DFT results

transition-state theory on optB88-vdW//r2SCAN+rVV10 predicts that the reaction O-H* + Hf(NMe2)4 → O-Hf(NMe2)3* + HNMe2 (Hf(NMe2)4 = tetrakis(dimethylamido)hafnium) at a full inhibitor layer of bis(dimethylamino)dimethylsilane (bound by SiMe2(NMe2)2 + H* → SiC4H12N* + C2H7N; 2.1 per nm²), less one molecule per cell, on a-SiO₂ (4.1 OH/nm²) (10 Pa gas pressure, 1.45 nm² cell) (remark: not checked against measurements; from a constrained structure, not a true saddle; one patch of a glass that a learned potential made; the reference layer relaxed to a lower form; the slab has a lower form; with estimated vibrations) has a Arrhenius activation energy of the reaction from the adsorbed state (250 °C) of 0.21 eV, a log10 of the rate constant of the reaction from the adsorbed state in s⁻¹ (250 °C) of 7.8, a log10 of the reverse rate constant in s⁻¹ (250 °C) of 0.9 and a log10 of the reaction probability per collision (250 °C) of -1.5.

transition-state theory on r2SCAN+rVV10 gives the reaction [C2H6N]* + MoO2Cl2 → Cl* + [C2H6N]MoO2Cl at a full inhibitor layer of (dimethylamino)trimethylsilane (bound by SiMe3(NMe2) → SiC3H9* + C2H6N*; 0.8 per nm²) on bare amorphous HfO₂ surface (10 Pa gas pressure, 1.19 nm² cell) (remark: not checked against measurements; from a constrained structure, not a true saddle; one patch of a glass that a learned potential made; with estimated vibrations) a Arrhenius activation energy of the reaction from the adsorbed state (400 °C) of 1.24 eV, a log10 of the prefactor of the reaction from the adsorbed state in s⁻¹ (400 °C) of 13.2, a log10 of the rate constant of the reaction from the adsorbed state in s⁻¹ (400 °C) of 4.0 and a log10 of the reaction probability per collision (400 °C) of -2.1.

transition-state theory on optB88-vdW//r2SCAN+rVV10 predicts that the reaction Hf(NMe2)4 → C8H23HfN4* + H* (by C-H scission; Hf(NMe2)4 = tetrakis(dimethylamido)hafnium) at a full inhibitor layer of butyl(dimethylamino)dimethylsilane (bound by SiMe2(nBu)(NMe2) → SiC8H20N* + ½ H2; 1.3 per nm²) on Cu (111), bare (10 Pa gas pressure, 1.48 nm² cell) (remark: not checked against measurements; with estimated vibrations) has a Arrhenius activation energy of the reaction from the adsorbed state (250 °C) of 1.39 eV, a log10 of the rate constant of the reaction from the adsorbed state in s⁻¹ (250 °C) of -3.5, a log10 of the reverse rate constant in s⁻¹ (250 °C) of 10.1 and a log10 of the reaction probability per collision (250 °C) of -13.2.

transition-state theory on ωB97M-V//r2SCAN+rVV10 gives the reaction N-H* + HfCl4 → N-HfCl3* + HCl at a full inhibitor layer of methanesulfonic acid (bound by MeSO3H + NH2* → CH3SO3* + NH3; 3.4 per nm²), less one molecule per cell, on NH₂/NH-terminated amorphous Si₃N₄ (4.3 NH₂/nm², 4.3 NH/nm²) (10 Pa gas pressure, 1.16 nm² cell) (remark: not checked against measurements; an unconfirmed saddle; its edge-sharing tetrahedra may be unusually reactive; one patch of a glass that a learned potential made; the slab has a lower form; with estimated vibrations) a Arrhenius activation energy of the reaction from the adsorbed state (250 °C) of 1.19 eV, a log10 of the rate constant of the reaction from the adsorbed state in s⁻¹ (250 °C) of 1.6, a log10 of the reverse rate constant in s⁻¹ (250 °C) of 6.9 and a log10 of the reaction probability per collision (250 °C) of -3.4.

transition-state theory on optB88-vdW//r2SCAN+rVV10 gives the reaction HfCl4 → HfCl3* + Cl* at a full inhibitor layer of pyridine (bound by pyridine → C5H4N* + ½ H2; 4.7 per nm²), less one molecule per cell, on W (110), bare (10 Pa gas pressure, 1.48 nm² cell) (remark: not checked against measurements; a higher saddle may lie on the way; the inhibitors move aside, over an unknown barrier; with estimated vibrations) a Arrhenius activation energy of the reaction from the adsorbed state (250 °C) of 1.57 eV, a log10 of the rate constant of the reaction from the adsorbed state in s⁻¹ (250 °C) of -2.1, a log10 of the reverse rate constant in s⁻¹ (250 °C) of 10.8 and a log10 of the forward rate per site in s⁻¹, ignoring the reverse reaction (250 °C) of -2.1.

transition-state theory on rev-vdW-DF2//r2SCAN+rVV10 predicts that the reaction O-H* + MoCp2H2 → O-MoH2(C5H5)* + CpH (MoCp2H2 = bis(cyclopentadienyl)dihydridomolybdenum) at a full inhibitor layer of bis(dimethylamino)dimethylsilane (bound by SiMe2(NMe2)2 + H* → SiC4H12N* + C2H7N; 1.8 per nm²) on a-Al₂O₃ (7.2 OH/nm²) (10 Pa gas pressure, 1.11 nm² cell) (remark: not checked against measurements; one patch of a glass that a learned potential made; the slab has a lower form; with estimated vibrations) has a Arrhenius activation energy of the reaction from the adsorbed state (250 °C) of 2.51 eV, a log10 of the rate constant of the reaction from the adsorbed state in s⁻¹ (250 °C) of -11.9, a log10 of the reverse rate constant in s⁻¹ (250 °C) of 5.8 and a log10 of the reaction probability per collision (250 °C) of -24.8.

transition-state theory on rev-vdW-DF2//r2SCAN+rVV10 predicts that the reaction Mo(MeCp)(CO)2(NO) → O* + C8H7MoNO2* (Mo(MeCp)(CO)2(NO) = dicarbonyl(methylcyclopentadienyl)(nitrosyl)molybdenum) on Co (0001), bare (10 Pa gas pressure, 0.84 nm² cell) (remark: this method missed its lab check on sticking probabilities; other bonds change too; with estimated vibrations) has a Arrhenius activation energy of the reaction from the adsorbed state (250 °C) of 0.56 eV, a log10 of the rate constant of the reaction from the adsorbed state in s⁻¹ (250 °C) of 7.7, a log10 of the reverse rate constant in s⁻¹ (250 °C) of -13.8 and a log10 of the reaction probability per collision (250 °C) of 0.0.

transition-state theory on optB88-vdW//r2SCAN+rVV10 gives the reaction HfCp2Cl2 → C10H9Cl2Hf* + H* (by C-H scission; HfCp2Cl2 = dichlorobis(cyclopentadienyl)hafnium) at a full inhibitor layer of (dimethylamino)trimethylsilane (bound by SiMe3(NMe2) → SiC5H14N* + ½ H2; 1.9 per nm²) on Ru (0001), bare (10 Pa gas pressure, 1.57 nm² cell) (remark: not checked against measurements; an unconfirmed saddle; the inhibitors move aside, over an unknown barrier; with estimated vibrations) a Arrhenius activation energy of the reaction from the adsorbed state (250 °C) of 0.26 eV, a log10 of the rate constant of the reaction from the adsorbed state in s⁻¹ (250 °C) of 9.7, a log10 of the reverse rate constant in s⁻¹ (250 °C) of 7.2 and a log10 of the reaction probability per collision (250 °C) of -2.3.

transition-state theory on optB88-vdW//r2SCAN+rVV10 predicts that the reaction Ru(EtCp)2 → C14H17Ru* + H* (by C-H scission, on the surface's metal atoms; Ru(EtCp)2 = bis(ethylcyclopentadienyl)ruthenium) at a full inhibitor layer of trimethoxy(propyl)silane (bound by Si(nPr)(OMe)3 → SiC5H13O2* + CH3O*; 1.7 per nm²), less one molecule per cell, on bare TiN(100) (1.78 nm² cell, gas at 10 Pa) (remark: not checked against measurements; a higher saddle may lie on the way; from a constrained structure, not a true saddle; its electronic state is in doubt; other bonds change too; with estimated vibrations) has a Arrhenius activation energy of the reaction from the adsorbed state (250 °C) of 1.09 eV, a log10 of the rate constant of the reaction from the adsorbed state in s⁻¹ (250 °C) of 3.0, a log10 of the reverse rate constant in s⁻¹ (250 °C) of 12.9 and a log10 of the reaction probability per collision (250 °C) of -5.3.